First-principles data

| crystal | case | method | remark | energy of the segregated solute minus that of the solute on a substitutional site in bulk Ru [eV] |
|---|---|---|---|---|
| hcp-Ru STGB (10-12)[1-210] with Hf solute | substituting on the most open Ru site, one solute atom per 0.69 nm² | r²SCAN | this method missed its lab check | -0.87 |